Simulation summary

r²SCAN run on Ni3AuZn2 in P4/mmm finished: imaginary part of the interband dielectric function at 3 eV = 7.7, imaginary part of the interband dielectric function at 5 eV = 6.3